HSE06 on r2SCAN geometries gives an H atom (of a hydroxyl; nearest O at 1.026 and 1.54 Å; its O has Ga at 1.84 Å (which has 4 O), Zn at 2.14 Å (5 O), In at 2.28 Å (4 O)) at interstitial H (charge -1; as a hydroxyl; nearest metals Ga at 2.4 Å, Ga at 2.6 Å, Zn at 2.6 Å, In at 2.7 Å and In at 2.8 Å) in amorphous mixed oxide of indium, gallium and zinc in the atomic proportions 5:1:3 (remark: such values missed their lab check, which had only other elements; a learned potential made the glass; it may ionize in a larger cell; metals trap two of the electrons, and in HSE06 such forms are almost never as stable as charge +1; includes a lasting rearrangement of the glass) a C_Q (e²qQ/h) of ²H of 0.142 MHz and an asymmetry ηQ of the quadrupole coupling tensor of 0.08.
LAK on r2SCAN geometries gives an H atom (of a hydroxyl; nearest O at 0.970 and 2.44 Å; its O has Ga at 1.94 Å (which has 4 O), Zn at 2.04 Å (4 O)) at interstitial H (charge +1; as a hydroxyl; nearest metals Ga at 2.5 Å, Zn at 2.5 Å, In at 3.0 Å, Ga at 3.4 Å and In at 3.4 Å) in amorphous mixed oxide of indium, gallium and zinc in the atomic proportions 1:4:1 (remark: such values missed their lab check, which had only other elements; a learned potential made the glass) a C_Q (e²qQ/h) of ²H of 0.289 MHz and an asymmetry ηQ of the quadrupole coupling tensor of 0.03.